Simulation summary

* BaSi4O9 in P-6c2, In(Si) defect (6-fold site), on 1 of 8 sublattice sites: DFT-r2SCAN length of lattice vector a 6.670 Å, lattice parameter c 9.759 Å, mean distance between the dopant and its 6 nearest neighbours 2.129 Å, atomic volume change ΔΩ/Ω0 9.116 %
* rock-salt PbTe in Fm-3m, Hf substituting for Pb, 1 in 16: DFT-r2SCAN length of lattice vector a 6.516 Å, mean distance between the dopant and its 6 nearest neighbours 2.955 Å, atomic volume change ΔΩ/Ω0 -0.990 %